formula  system  method  remark  isotropic static electronic polarizability [Å³]
gaseous Nb(NtBu)Cl3  name: (tert-butylimido)trichloroniobium  ωB97M-V without VV10//ωB97X-D3(BJ)  not checked against measurements  21.3
gaseous Y(iPr-fmd)  name: (N,N'-diisopropylformamidinato)yttrium  ωB97M-V without VV10//ωB97X-D3(BJ)  not checked against measurements  36.5
gaseous BO  name: boron monoxide  ωB97M-V without VV10//ωB97X-D3(BJ)  not checked against measurements  2.55
gaseous AlMe(SMe)  name: (methanethiolato)(methyl)aluminium  ωB97M-V without VV10//ωB97X-D3(BJ)  not checked against measurements  13.3